Simulation summary

crystal & system & method & remark & reverse activation barrier from the separately adsorbed products [eV] \\
\hline
dissociation of adsorbed Si$_{2}$H$_{6}$ into adsorbed SiH$_{3}$SiH$_{2}$ and H on O-precovered Mo(110) (10.7 O atoms per nm²) & 1.12 nm² cell & optB88-vdW//rev-vdW-DF2 & the same calculation in rev-vdW-DF2 missed its lab check on clean surfaces' barriers; the layer rearranges into a lower form than its reference; the layer rearranges into a higher form than its reference, and a lower one may exist; an adsorbed state may be short-lived; the layer has a lower arrangement that the search missed; the barrier may be too low, as DFT didn't follow the whole path & 1.25 \\